Calculated properties

vdW-DF3-opt2 predicts that HfRe<sub>3</sub>S<sub>6</sub>Te<sub>2</sub> in P3m1, No. 156 has a DOS near E<sub>F</sub> (about ±0.4 eV) of 0.703 states/eV per atom.

HSE06 gives SrYAl<sub>3</sub>Ga in R3m, No. 160 a DOS near E<sub>F</sub> (about ±0.4 eV) of 0.433 states/eV per atom, a Voigt–Reuss–Hill shear modulus of 45.33 GPa, a Hill-averaged Young's modulus of 110.1 GPa, a highest zone-center phonon frequency of the computed cell of 335.2 cm-1, an energy of mixing ΔE<sub>mix</sub> (reference states: SrYAl<sub>4</sub> and SrYGa<sub>4</sub>, both in space group F-43m) of -6.303 meV per atom and a ν<sub>VRH</sub> of 0.214.

rVV10 gives SiGe<sub>5</sub>P<sub>6</sub> in Cm, No. 8 a DOS near E<sub>F</sub> (about ±0.4 eV) of 0.079 states/eV per atom, a Voigt–Reuss–Hill shear modulus of 27.30 GPa, a Hill-averaged Young's modulus of 66.83 GPa, a highest zone-center phonon frequency of the computed cell of 442.9 cm-1, an energy of mixing ΔE<sub>mix</sub> (reference states: SiP and GeP, both in space group R-3m) of 3.332 meV per atom and a ν<sub>VRH</sub> of 0.224.

PBEsol gives LaTi<sub>2</sub>CoIr in Cmcm, No. 63 a DOS near E<sub>F</sub> (about ±0.4 eV) of 0.872 states/eV per atom, a Voigt–Reuss–Hill shear modulus of 32.81 GPa, a Hill-averaged Young's modulus of 90.88 GPa, a highest zone-center phonon frequency of the computed cell of 318.6 cm-1, an energy of mixing ΔE<sub>mix</sub> (reference states: LaTi<sub>2</sub>Ir<sub>2</sub> and LaTi<sub>2</sub>Co<sub>2</sub>, both in space group I4/mmm) of -9.878 meV per atom and a ν<sub>VRH</sub> of 0.385.

mBEEF gives Ca<sub>2</sub>La<sub>4</sub>Pd<sub>3</sub>Pt<sub>3</sub> in I4/mmm, No. 139 a DOS near E<sub>F</sub> (about ±0.4 eV) of 0.523 states/eV per atom.

r2SCAN+rVV10 predicts that ZrNi<sub>6</sub>Si<sub>4</sub> in P-6m2, No. 187 (remark: doubtful: the average over energy may be far from the value at the Fermi level itself, and can even change the other way) has a DOS near E<sub>F</sub> (about ±0.4 eV) of 0.477 states/eV per atom.

r2SCAN+rVV10 predicts that InGaV<sub>2</sub>As<sub>4</sub> in Amm2, No. 38 has a DOS near E<sub>F</sub> (about ±0.4 eV) of 0.224 states/eV per atom, a spin polarization ratio near the Fermi energy of 98.64 % and a maximum site-projected spin moment of 1.989 μ_B.

TASK gives corundum-type Ti<sub>2</sub>O<sub>3</sub> in R-3c, No. 167 a DOS near E<sub>F</sub> (about ±0.4 eV) of 0.485 states/eV per atom.